{"formula": "ordered Hf0.5Zr0.5", "sg": "Pmma", "xc": "r2SCAN", "average volume per atom [Å3/atom]": 22.9}
{"formula": "Bi4Re2O13", "sg": "P-1", "xc": "r²SCAN+rVV10", "remark": "without LO-TO splitting", "maximum zone-center phonon frequency (no LO-TO splitting) [1/cm]": 1008}
{"formula": "BiThN", "sg": "P4/nmm", "xc": "r2SCAN", "magnetic moment [Bohr magnetons per atom]": 0.00}
{"formula": "YZnAl", "sg": "P-3m1", "xc": "LDA", "formation energy [eV/atom]": -0.47}
{"formula": "Y2CrO6", "sg": "C2/c", "xc": "HSE06", "theoretical band-gap energy [eV]": 3.14}
{"formula": "ZrICl", "sg": "C2/m", "xc": "r²SCAN+rVV10", "remark": "or more", "m*e along the heaviest axis [m0]": 50}
{"formula": "KPt5(CN)11", "sg": "P1", "xc": "HSE06, on the structure from r²SCAN", "electronic contribution to the relative permittivity at the HSE06 level": 3.15}
{"formula": "Sr2BiVO6", "sg": "Cmc2_1", "case": "temperature: 300", "xc": "Boltzmann equation in PET-MAD, on a structure that the potential relaxed and DFT didn't", "mean lattice thermal conductivity κL at 300 K (BTE, machine learning potential) [W/m·K]": 1.74, "largest eigenvalue of the κl tensor at 300 K (MLIP + BTE) [W/m·K]": 2.75, "lowest directional lattice thermal conductivity at 300 K from the Boltzmann transport equation with a machine-learning interatomic potential [W/m·K]": 0.94, "anisotropy factor κ_lat(max)/κ_lat(min) at T = 300 K from the BTE with MLIP force constants": 2.94, "direction-averaged LTC in the isotopically pure limit at 300 K (MLP-based phonon BTE) [W/m·K]": 1.74, "phonon ⟨Γ/ω⟩ at 300 K (MLIP, BTE) [%]": 3.3}
{"formula": "K2Si4O9", "sg": "P-3", "xc": "r2SCAN", "formation energy [eV/atom]": -2.84, "experiment": "K2Si4O9 (triclinic, P-1): formation enthalpy -4315.8 kJ/mol (298 K)"}
{"formula": "Rb2AgPdCl5", "sg": "P4/mmm", "xc": "the Bethe-Salpeter equation (on r²SCAN's bands)", "BSE binding energy of the lowest singlet exciton [eV]": 1.282, "energy of the first bright exciton relative to the lowest singlet exciton [meV]": 1067, "total oscillator strength f_tot of the first bright exciton [per nm³]": 1.92, "oscillator strength of the first bright exciton along its strongest polarization direction [per nm³]": 2.9, "energy of the lowest singlet exciton relative to the lowest triplet [meV]": 577.8}
{"formula": "CsY3Zn4Te2", "sg": "R-3m", "xc": "r2SCAN", "intermediate plasma frequency ωp normalized to the smallest ωp": 8.0}
{"formula": "Li2CuAs", "sg": "Cmcm", "xc": "r²SCAN+rVV10", "average volume per atom [Å3/atom]": 15.5}
{"formula": "Li2Hg3PbBi4", "sg": "P4/mmm", "xc": "r²SCAN+rVV10", "formation energy [eV/atom]": -0.12}
{"formula": "Ag2HF3", "sg": "P-1", "xc": "HSE06", "theoretical band-gap energy [eV]": 2.48}
{"formula": "CuI", "sg": "P-3m1", "xc": "r²SCAN+D4, averaged at 300 K", "average hole effective mass [m0]": 2.31, "experiment": "CuI (γ, F-43m): hole mass 1.4 m_e"}
{"formula": "LiPdCu4", "sg": "Cmmm", "xc": "r2SCAN", "phonon-limited resistivity at 300 K along the most conductive direction (r2SCAN) [μΩ·cm]": 2.88, "ρ_max/ρ_min over crystal directions in r2SCAN": 1.39, "ρph(77 K) from Ziman's resistivity formula [μΩ·cm]": 0.51, "temperature coefficient of resistivity (TCR) due to electron-phonon scattering at 300 K, calculated with r2SCAN [% per K]": 0.37, "Drude relaxation time at 300 K (r2SCAN) [fs]": 33.1, "ħω_p (r²SCAN) [eV]": 6.54}